Calculated properties

r2SCAN+U run on GeIrNiO6 in P-31c, no. 163 finished: zz component of the Ir electric-field-gradient tensor in its principal axis system = 7.59 ×10²¹ V/m², η of the EFG at Ir = 0.08, unsigned quadrupole coupling constant (QCC) of Ir = 150 MHz, highest Ir NQR frequency = 74.9 MHz
HSE run on CaCl6Fe in C2/c, no. 15 finished: magnitude of the largest Fe magnetic moment within atomic spheres = 4.05 μB, magnitude of the largest Cl magnetic moment within atomic spheres = 0.45 μB
r2SCAN+U+rVV10 shifted to the HSE06 gap run on Br8Fe2Na in P-1, no. 2 finished: computed optical absorption onset relative to Eg = 0.08 eV, direct absorption onset at α = 10 μm⁻¹ = 1.79 eV, linear absorption coefficient (direct transitions, 589 nm) = 7.7 per μm, theoretical maximum power conversion efficiency of a 0.5 μm thick solar cell from direct absorption = 29.5 %
r2SCAN+rVV10 with HSE06 band edges run on TiSe2/1L-PbI2 junction (remark: this method failed a lab check: a barrier's change between two contacts, against spectra) finished: n-type SBH = 1.101 eV
r²SCAN run on F6HgKRh in Imma, no. 74 finished: η of the EFG at K = 0.27, zz component of the Hg electric-field-gradient tensor in its principal axis system = 27.7 ×10²¹ V/m², η of the EFG at Hg = 0.39
r²SCAN run on AuCMn2 in R-3m, no. 166 finished: unsigned quadrupole coupling constant (QCC) of Au = 187 MHz, highest Au NQR frequency = 93.6 MHz, zz component of the C electric-field-gradient tensor in its principal axis system = 0.26 ×10²¹ V/m²
DD-RSH-CAM run on Sr3BiN in Pm-3m, interstitial N finished: (+/0) thermodynamic transition level above the valence band edge = 0.71 eV, donor ionization energy (+/0) = 0.25 eV, acceptor ionization energy (0/−) = 0.88 eV, (0/−) thermodynamic transition level below the conduction band edge = 0.08 eV
r2SCAN + SOC run on Fe2Ni3Pd4 in C2/m finished: μ_orb of Fe (spins ∥ [0.71 0 1]) = 0.059 μB, Fe orbital magnetic moment (spin quantization axis along [1 0 −4]) = 0.058 μB
r2SCAN+U run on Cr3O8Rb in C2/m, no. 12, for T = 300 K finished: median vg (heat carriers, highest-κ direction) = 1.8 km/s, τ_median of heat carriers along the axis of largest κ = 1.4 ps
r²SCAN run on AuNbTaZn in Cmm2, no. 35 finished: zz component of the Au electric-field-gradient tensor in its principal axis system = 5.95 ×10²¹ V/m², η of the EFG at Au = 0.72, unsigned quadrupole coupling constant (QCC) of Au = 78.7 MHz, highest Au NQR frequency = 42.6 MHz
r²SCAN run on Ge4La2PtRh3 in P-4m2, no. 115 finished: zz component of the Pt electric-field-gradient tensor in its principal axis system = 1.06 ×10²¹ V/m², η of the EFG at Pt = 0.00
r2SCAN + SOC run on Ge2Sb2Se5 in P-3m1, no. 164 (remark: The undoped crystal's own electrons and holes change the coefficient by 10 μV/K or more up to 10²⁰ per cm³ at 300 K, up to 10²⁰ at 600 K and up to 10²⁰ at 900 K, and the second set's often at heavier doping and lower temperature too. Those values, of which some even have their sign reversed, hang on the overlap, and on giving electrons and holes the same relaxation time. r2SCAN can close a real gap. HSE06 gives these bands no gap) finished: Seebeck coefficient S (undoped, DOS scattering, 300 K) = -3 μV K⁻¹
r2SCAN + SOC run on Mo2Se4Te2W in P3m1, no. 156 (remark: The undoped crystal's own electrons and holes change the coefficient by 10 μV/K or more up to 10¹⁹ per cm³ at 600 K and up to 10²⁰ at 900 K, and the second set's often at heavier doping and lower temperature too. Those values, of which some even have their sign reversed, hang on the gap, and on giving electrons and holes the same relaxation time. r2SCAN usually makes a gap too narrow. HSE06 gives these bands a gap of 0.69 eV) finished: intrinsic σ/τ along c at 300 K = 1.2e-08 ×10¹⁸ per Ω m s, intrinsic σ/τ along c at 600 K = 0.00022 ×10¹⁸ per Ω m s, intrinsic σ/τ along c at 900 K = 0.0090 ×10¹⁸ per Ω m s
HSE run on AlP (111)A (F-43m) covered by GaAs (111)B (F-43m), coincidence cell 3 (remark: not checked against measurements) finished: conduction band lineup (GaAs measured from AlP) = 0.19 eV
HSE06 + SOC run on LaO6ScTe in P-31c, no. 163, electrons as charge carriers finished: (PF/τ)_max (300 K) = 11 ×10¹⁰ W/(m K² s), (PF/τ)_max (600 K) = 23 ×10¹⁰ W/(m K² s), (PF/τ)_max (900 K) = 28 ×10¹⁰ W/(m K² s)
HSE06 + SOC run on CHf2Tl MAX phase, electrons as charge carriers finished: thermoelectric power at 600 K and a carrier density of 1e+18 cm⁻³ = 5 μV K⁻¹, thermoelectric power at 600 K and a carrier density of 1e+19 cm⁻³ = 5 μV K⁻¹, thermoelectric power at 600 K and a carrier density of 1e+20 cm⁻³ = 4 μV K⁻¹, thermoelectric power at 600 K and a carrier density of 1e+21 cm⁻³ = 1 μV K⁻¹
r2SCAN+rVV10 run on Ba2ScGaSe5 in Cmc21 finished: per-axis rms displacement of Ba atoms from equilibrium at 0 K = 0.040 angstrom, per-axis rms displacement of Sc atoms from equilibrium at 0 K = 0.049 angstrom, per-axis rms displacement of Ga atoms from equilibrium at 0 K = 0.045 angstrom, per-axis rms displacement of Se atoms from equilibrium at 0 K = 0.044 angstrom
r2SCAN+rVV10 with HSE06 band edges run on BiIO4 in Pca2_1, no. 29, Pb on the Bi site, chemical potentials set by the host's decomposition products (remark: further charges may be stable) finished: defect formation energy with EF halfway between the VBM and CBM = 0.26 eV
r²SCAN run on Au3Pd3Y in R-3, no. 148 finished: zz component of the Au electric-field-gradient tensor in its principal axis system = 12.3 ×10²¹ V/m², η of the EFG at Au = 0.47, unsigned quadrupole coupling constant (QCC) of Au = 163 MHz, highest Au NQR frequency = 84.6 MHz
r2SCAN + SOC run on BFe2Ni8 in Immm, no. 71 finished: Fe orbital moment for magnetization along the a axis = 0.052 μB, Fe orbital moment for magnetization along the b axis = 0.051 μB
HSE06 + SOC run on Tl2PbMo2O8 in R-3m, holes finished: thermoelectric power at 900 K and a carrier density of 1e+18 cm⁻³ = 800 μV K⁻¹, thermoelectric power at 900 K and a carrier density of 1e+19 cm⁻³ = 602 μV K⁻¹, thermoelectric power at 900 K and a carrier density of 1e+20 cm⁻³ = 404 μV K⁻¹, thermoelectric power at 900 K and a carrier density of 1e+21 cm⁻³ = 204 μV K⁻¹
r2SCAN + SOC run on Fe3Mg2Sb in R-3m, no. 166 finished: orbital magnetic moment of iron with spins along c = 0.057 μB, Fe orbital moment for magnetization along the a axis = 0.079 μB
r2SCAN+rVV10 run on AuTeO4 in Cmmm finished: zz component of the Au electric-field-gradient tensor in its principal axis system = -8.21 ×10²¹ V/m², η of the EFG at Au = 0.47, unsigned quadrupole coupling constant (QCC) of Au = 109 MHz, highest Au NQR frequency = 56.3 MHz, η of the EFG at Te = 0.15
r²SCAN run on Ag2Cl6Ni in Pnnm, no. 58 finished: antiferromagnetic transition temperature = 65 K, TMF = 76 K, ΘCW = -19 K, spin-wave bandwidth = 27 meV